With r2SCAN+rVV10, we obtain for ordered K0.5Li0.5AgS in P2_1/m a net magnetic moment of 0.00 μB per atom. Calculations on ScCoCuAl in F-43m with DFT (r2SCAN) yield a net magnetic moment of 0.00 μB per atom. Calculations on Ni3Ga7 in Im-3m with DFT (r2SCAN) yield a volume of 14.6 Å³ per atom. With r2SCAN, averaged at 300 K, we obtain for Rb2In4O7 in P-31m a mean hole mass of 3.40 mₑ. With r2SCAN+rVV10, we obtain for Ni2MnS3 in P-3m1 a calculated band gap of 0.00 eV. Calculations on Sr3CaO4 in Pm-3m with AFQMC on cohesion (with the RPA's size correction) yield a cohesive energy by AFQMC of 5.26 eV per atom and a share of the cohesive energy that comes from correlation of 36 %. With DFT (r2SCAN), we obtain for ordered LiI0.5Cl0.5 in P-4m2 a volume of 26.1 Å³ per atom. Calculations on LuZr2Pt2 in P4_2/mnm with DFT (r2SCAN) yield a formation energy of -0.97 eV per atom. With DFT (r2SCAN), we obtain for Ca2MnOsO6 in P2_1/m a density of 6.19 g/cm³, an energy above competing phases of 16 meV/atom and a states at Fermi level of 0.02 per eV per atom. With PBEsol+DMFT at 600 K, we obtain for Li2FeTe2 in Ibam (double counting: following, kelvin: 600) a magnetic ions' share of the states at the poorer edge of the gap by DMFT, taken as 0 if there is no gap or a wide band sets it of 67 %. Calculations on Rb4Mn3F11 in P4mm with r2SCAN+U yield a net magnetic moment of 0.22 μB per atom. Calculations on Y2SeS2 in Immm with DFT (r2SCAN) yield a volume of 27.7 Å³ per atom. With r2SCAN+rVV10, we obtain for CaH2 in Fm-3m a calculated band gap of 0.47 eV. With DFT (r2SCAN), we obtain for AlCrVTe4 in Pmc21 a calculated band gap of 0.38 eV. With DFT (r2SCAN), we obtain for Sr8Fe2Sb2O7 in R-3m a density of 5.42 g/cm³, an energy above competing phases of 120 meV/atom, a cohesive energy of 4.76 eV/atom and a states at Fermi level of 0.16 per eV per atom. Calculations on Ta5PdSi2 in I4/mcm with DFT (r2SCAN) yield a formation energy of -0.45 eV per atom. With DFT (r2SCAN), we obtain for Ca2Ag3Bi3S8 in R-3m a net magnetic moment of 0.00 μB per atom. Calculations on Ca2Rh6Pt3B6 in P6/mmm with DFT (r2SCAN) yield a formation energy of -0.57 eV per atom. Calculations on KMo3S3 in P6_3/m with hybrid DFT (HSE06) yield a calculated band gap of 0.00 eV. Calculations on ZnCr2TeSe3 in Imm2 with DFT (r2SCAN) yield a volume of 22.1 Å³ per atom. Calculations on PtPb2I in R-3m with DFT (r2SCAN) yield a formation energy of -0.34 eV per atom. Calculations on AlSbO4 in P-421m with DFT-PBE yield a formation energy of -2.03 eV per atom. Calculations on FeAlO2(OH)2 in Cc with r2SCAN+U yield a calculated least direct gap of 2.80 eV. With DFT (r2SCAN), we obtain for inverse perovskite Ti3InC a formation energy of -0.65 eV per atom.